DFT results

TlNiUS3 (space group Cmcm)
functional: r2SCAN meta-GGA
nearest neighbours (Ni–S): 2.26 Å
nearest neighbours (U–S): 2.67 Å
nearest neighbours (Tl–S): 3.27 Å

LaYb4O(BO3)3 (space group Cm)
functional: r2SCAN meta-GGA
electrons per atom (filled shells, La 5d): 1.2
band centre from the valence band top (filled shells, La 5d): -6.73 eV
electrons per atom (filled shells, La 4f): 0.2
band centre from the valence band top (filled shells, La 4f): -5.10 eV
electrons per atom (filled shells, Yb 5d): 0.9
band centre from the valence band top (filled shells, Yb 5d): -7.21 eV